Simulation summary

Within DFT (PBEsol), interstitial H at the (103)[010] symmetric tilt grain boundary in C11b MoSi₂ (area per solute atom of 0.99 nm²) (remark: not checked against measurements) is found to have a ΔE_seg for the preferred segregation site, vs an interstitial site in bulk MoSi₂ (<0 = bound) of -0.01 eV.
Within DLPNO-CCSD(T)/CBS//B3LYP-D4 plus ωB97M-V/SMD solvation, the wet-etch step in which aqueous HF₂⁻ cleaves the SiC or SiCO model cluster SiF₃-CH₂SiH₃ at the Si-C bond (with 3 extra explicit water molecules and 1 M etchant, via an associative route) (remark: this method missed its lab check) is found to have a G_rel of the reactant complex (RC) at 25 °C, with the infinitely separated reactants set to zero of 29.7 kJ/mol, a ΔG‡(TS1) vs. separated reactants (Si–F formation, 25 °C) of 34.5 kJ/mol, a Gibbs free energy of the first intermediate (adduct) relative to the separated reactants at 25 °C of 5.4 kJ/mol, a free energy of the second transition state (Si–F bond formation and hydrogen transfer) with respect to the isolated reactants at 25 °C of 36.8 kJ/mol, a Gibbs free energy of the second intermediate (adduct) relative to the separated reactants at 25 °C of 32.0 kJ/mol and a Gibbs energy of the third transition state relative to the separated reactants (Si-C breaks and 3 H transfers, 25 °C) of 119.0 kJ/mol.
The Liᵢ defect in wurtzite gallium(III) nitride was studied in DD-RSH-CAM (remark: a lower state may be missing; this method missed its lab check), where its highest stable charge state equals 1 e and its lower end of the stable charge-state range equals 0.00 e.
An ordered monolayer of the sulfonic acid C4H10O3S (R-SO3H → RSO3* + H*, R = butyl, H* on a surface anion) on bare (1̄11)-oriented monoclinic HfO₂ surface (molecular coverage 2.29 nm⁻², 1 per periodic cell) was studied in BEEF-vdW on rev-vdW-DF2 geometries (remark: this kind of calculation missed its lab check; such changes were mostly too negative), where its work function shift relative to the uncoated surface, from the vacuum potential step in the absence of band bending equals -1.25 eV.